Calculated properties

DFT (PBEsol) predicts that Ge3Mo2Si5W2 (Pm) ([010] axis strained uniaxially by +2%) has an elastic strain energy of 6.979 meV/atom and a uniaxial tensile stress (negative in compression) of 8.042 GPa.
PET-OMat-S (machine-learned potential) gives 14H-CSi (under biaxial strain of +3% in the (0001) plane) an elastic strain energy of 31.02 meV/atom and an average in-plane normal stress (+ tensile, − compressive) of 14.80 GPa.